formula & case & functional & remark & initial-state zinc 1s core-electron binding energy minus its mean value in the film without defects [eV] & initial-state zinc 1s core-electron binding energy minus that of the same atom without the defect [eV] \\
\hline
amorphous In-Zn-O with In:Zn = 1:5 & Zn atom (bonded to 4 O; 3.38 Å from the defect) at interstitial H (charge -1; as a hydroxyl; nearest metals Zn at 2.0 Å, Zn at 2.3 Å, Zn at 2.5 Å, Zn at 2.5 Å and Zn at 2.8 Å) & r²SCAN & not checked against measurements; a learned potential made the glass; it may ionize in a larger cell; metals trap two of the electrons, and in HSE06 such forms are almost never as stable as charge +1; without the cell's charged background, about 0.2 eV higher per unit of positive charge; with the core hole its sign may differ & -0.23 & -0.29 \\
amorphous In-Zn oxide (In:Zn = 2:1) & Zn atom (bonded to 4 O; 3.99 Å from the defect) at an O vacancy holding one H (charge -1; as H on metal; the missing O was bonded to 4 In; nearest metals In at 2.0 Å, In at 2.2 Å, In at 2.3 Å, In at 2.6 Å and Zn at 3.5 Å) & r²SCAN & not checked against measurements; a learned potential made the glass; it may ionize in a larger cell; metals trap two of the electrons, and in HSE06 such forms are almost never as stable as charge +1; without the cell's charged background, about 0.2 eV higher per unit of positive charge; with the core hole its sign may differ & 0.22 & 0.02 \\